First-principles data

formula; space group; method; remark; energy relative to the composition-weighted average of V₅Mo and Ti₅Mo in their Cmmm forms [meV/atom]
orthorhombic Ti₄VMo; No. 38; r²SCAN; doubtful: the cell and its end members may not have kept one structure; 70.46
orthorhombic Ti₃V₂Mo; No. 65; HSE06; "not the ground state; doubtful: the cell and its end members may not have kept one structure"; 114.5